First-principles data

Measurements on CaFe2O4 (Pnma) find a formation enthalpy of -363.37 kcal/mol (298 K).
Q: What does r²SCAN+U give for the calcium iron oxide CaFe2O4 [Cmcm]?
A: The formation energy from the elements is -2.17 eV atom⁻¹.

Task: estimate the r²SCAN+rVV10 result for Hf2BiS [P-3m1].
Answer: formation energy from the elements -0.90 eV atom⁻¹

Task: estimate the DFT (r2SCAN) result for the lithium molybdenum oxide Li3Mo3O8 [R3m].
Answer: formation energy from the elements -2.18 eV atom⁻¹

Task: estimate the r²SCAN+rVV10 result for the calcium vanadium oxide CaV2O5 [Pmmn].
Answer: formation energy from the elements -2.95 eV atom⁻¹

Task: estimate the HSEsol result for wurtz-kesterite Li2ZnSnSe4.
Answer: formation energy from the elements -0.93 eV atom⁻¹

Q: What does r²SCAN+rVV10 give for the radium hafnium fluoride RaHfF6 [R-3m]?
A: The formation energy from the elements is -4.17 eV atom⁻¹.

When NaClO3 (P213) is measured, the formation enthalpy is -358.6 kJ/mol (298 K).
Task: estimate the DFT (r2SCAN) result for cubic NaClO3.
Answer: formation energy from the elements -0.73 eV atom⁻¹

Task: estimate the DFT (PBE) result for the Ca-Mg-Cu compound CaMgCu [Pnma].
Answer: formation energy from the elements -0.14 eV atom⁻¹